Simulation summary

We ran optB88-vdW on Ga2B2N2SbAs [Cm, monoclinic] (remark: doubtful: it includes the strain energy of another functional's geometry) and found that its ΔH_mix relative to GaBNSb (P3m1) and GaBNAs (P3m1) is 20.29 meV atom⁻¹.